Zn2AsBr [R3m] (uniaxial [11-20] strain of +2.25%) was studied in vdW-DF, where its lowest optical phonon at the zone centre (negative if imaginary) equals 35.97 cm⁻¹. Within PBE+D3, Ga2PSb [P3m1] (biaxial ε_∥ = -2%, (0001) plane) is found to have a density of states within about 0.2 eV of the Fermi level of 0.061 states/eV per atom. NiRu [P4/mmm] (keeping the NiCu lattice) was studied in revPBE (remark: without LO-TO splitting), where its top optical phonon equals 275 cm-1. Within PET-OMat-S (machine-learned potential), Pb5S4Te [I-4m2] (remark: without LO-TO splitting) is found to have a top optical phonon of 216 cm-1.